Computed values

Q: What does MACE-MPA-0 (machine-learned potential) give for Sn substituting for Ir (Sn_Ir) in cubic FeIr3 intermetallic (Pm-3m, #221) (1 of 24 replaced)?
A: The energy of substitution is 0.59 eV.

Task: estimate the r2SCAN meta-GGA result for Pb substituting for Na (Pb_Na) (site 1 of 2) in rhombohedral sodium lithium thallium chloride Na2LiTlCl6 (R3, #146) (1 of 6 replaced).
Answer: energy of substitution 1.64 eV

Task: estimate the r²SCAN+D3(BJ) result for Sb substituting for Se (Sb_Se) (site 2 of 2) in monoclinic niobium diselenide (Cm, #8) (1 of 24 replaced).
Answer: energy of substitution 1.86 eV

Task: estimate the DFT-LDA result for Br substituting for Sb (Br_Sb) in aluminum antimonide (1 of 16 replaced) (remark: doubtful: it includes the strain energy of another functional's geometry).
Answer: energy of substitution 1.28 eV

Q: What does r2SCAN meta-GGA give for Cu substituting for Pt (Cu_Pt) (12-fold site) in tetragonal platinum indium germanide Pt5InGe (P4/mmm, #123) (1 of 20 replaced)?
A: The energy of substitution is -0.03 eV.

Q: What does HSE06 hybrid DFT give for W substituting for Mo (site 1 of 2) in Ta4NbMo2C7 (Cm) (1 in 6)?
A: The energy of substitution is 0.07 eV.

Q: What does r²SCAN+SOC give for Y substituting for Sr (Y_Sr) in monoclinic strontium platinum palladium arsenide SrPtPd2As (C2/m, #12) (1 of 6 replaced) (remark: doubtful: it includes the strain energy of another functional's geometry)?
A: The energy of substitution is -0.68 eV.

Task: estimate the SevenNet-0+D3(BJ) (machine-learned potential) result for Pb substituting for In (site 2 of 7) in In7GaSe6S2 (P3m1) (1 in 21).
Answer: energy of substitution 0.56 eV

Task: estimate the r2SCAN meta-GGA result for Na substituting for Zr (Na_Zr) in cubic Zr6PtPd intermetallic (Pm-3, #200) (1 of 24 replaced).
Answer: energy of substitution 2.27 eV

Q: What does r²SCAN+rVV10 give for Au substituting for Nb (Au_Nb) in trigonal barium strontium niobium oxide Ba3SrNb2O9 (P-3m1, #164) (1 of 4 replaced) (remark: doubtful: it includes the strain energy of another functional's geometry)?
A: The energy of substitution is 10.78 eV.

Task: estimate the optB88-vdW result for Bi substituting for Cd (Bi_Cd) (site 1 of 2) in monoclinic cadmium mercury telluride CdHg2Te3 (Pm, #6) (1 of 4 replaced) (remark: doubtful: it includes the strain energy of another functional's geometry).
Answer: energy of substitution 1.38 eV

Task: estimate the DFT (PBEsol) result for Nb substituting for Sc (Nb_Sc) in rhombohedral ScZr3Ru4 intermetallic (R-3m, #166) (1 of 4 replaced).
Answer: energy of substitution 0.74 eV

Q: What does HSE06 hybrid DFT give for Ge substituting for In in La6In2NO (Fm-3m) (1 in 8) (remark: doubtful: it includes the strain energy of another functional's geometry)?
A: The energy of substitution is -0.03 eV.

Task: estimate the DFT-LDA result for P substituting for Se (P_Se) in tetragonal zirconium gallium selenide ZrGaSe (P4/nmm, #129) (1 of 8 replaced) (remark: doubtful: it includes the strain energy of another functional's geometry).
Answer: energy of substitution 0.62 eV

Q: What does PET-MAD-S 1.6 (machine-learned potential) give for Hf substituting for Ta (next to 4 As and 2 P) in Ta3Nb3AsP5 (P1) (1 in 12)?
A: The energy of substitution is -0.72 eV.

Task: estimate the MACE-MPA-0 (machine-learned potential) result for Co substituting for Pt (Co_Pt) (next to 4 Pt and 8 W) in orthorhombic WPt intermetallic (Amm2, #38) (1 of 18 replaced).
Answer: energy of substitution 0.59 eV

Task: estimate the r2SCAN meta-GGA result for Re substituting for Ta in Sr2ScTaO6 (C2/m) (1 in 4) (remark: doubtful: two programs disagree under PBEsol).
Answer: energy of substitution 5.65 eV

Task: estimate the AM05 result for Ti substituting for Y in MgY2Sn9 (P4/mmm) (1 in 4) (remark: doubtful: it includes the strain energy of another functional's geometry).
Answer: energy of substitution 2.10 eV

Task: estimate the optB86b-vdW result for O substituting for S (O_S) in rhombohedral CuHfNS (R-3m, #166) (1 of 8 replaced) (remark: doubtful: it includes the strain energy of another functional's geometry).
Answer: energy of substitution -1.03 eV

Q: What does PET-OMAD-S (machine-learned potential) give for Ga substituting for Sb in ScPd6Sb (P4/mmm) (1 in 4)?
A: The energy of substitution is -0.32 eV.

Q: What does HSE06 hybrid DFT give for In substituting for Au (In_Au) in auricupride (AuCu3) (1 of 8 replaced) (remark: doubtful)?
A: The energy of substitution is 0.31 eV.

Task: estimate the r2SCAN meta-GGA result for Ir substituting for Si in orthorhombic SiSe2 (Ibam) (1 in 12) (remark: doubtful: it includes the strain energy of another functional's geometry).
Answer: energy of substitution 2.44 eV

Task: estimate the HSE06 hybrid DFT result for Si substituting for Ga (Si_Ga) (site 3 of 4) in trigonal indium gallium phosphide InGa2P3 (P3m1, #156) (1 of 12 replaced) (remark: doubtful: it includes the strain energy of another functional's geometry).
Answer: energy of substitution 1.83 eV

Task: estimate the r²SCAN+SOC result for Hg substituting for Al (Hg_Al) in cubic VAl12 intermetallic (Im-3, #204) (1 of 24 replaced) (remark: doubtful: it includes the strain energy of another functional's geometry).
Answer: energy of substitution 0.61 eV

Q: What does PET-OMAD-S (machine-learned potential) give for Al substituting for Ga (Al_Ga) in trigonal LaPdGa intermetallic (P31m, #157) (1 of 9 replaced)?
A: The energy of substitution is 0.10 eV.

Q: What does r2SCAN meta-GGA give for Se substituting for S (Se_S) in monoclinic K2Cd2STe2 (C2/m, #12) (1 of 4 replaced)?
A: The energy of substitution is 0.19 eV.

Task: estimate the DFT (PBEsol) result for Zn substituting for Au (Zn_Au) in tetragonal V2MoAu intermetallic (P4/mmm, #123) (1 of 8 replaced).
Answer: energy of substitution 0.06 eV

Task: estimate the r²SCAN+rVV10 result for S substituting for Cl in K2MgCl2I2 (I4/mmm) (1 in 10) (remark: doubtful: it includes the strain energy of another functional's geometry).
Answer: energy of substitution 2.79 eV

Q: What does r2SCAN meta-GGA give for Ru substituting for Cr (Ru_Cr) in rock-salt chromium mononitride (1 of 16 replaced) (remark: not the ground state)?
A: The energy of substitution is 2.36 eV.

Q: What does r2SCAN meta-GGA give for Br substituting for O (Br_O) (next to 4 Ta) in trigonal magnesium tantalum oxide Mg3Ta6O11 (P-3m1, #164) (1 of 22 replaced)?
A: The energy of substitution is 7.77 eV.

Task: estimate the DFT (PBEsol) result for Ti substituting for Hf (Ti_Hf) in tetragonal MgHf2Ni9 intermetallic (P4/mmm, #123) (1 of 8 replaced).
Answer: energy of substitution 0.13 eV

Q: What does r2SCAN meta-GGA give for Pb substituting for Al (Pb_Al) in tetragonal lanthanum aluminum oxide La3Al2O7 (I4/mmm, #139) (1 of 8 replaced)?
A: The energy of substitution is 7.50 eV.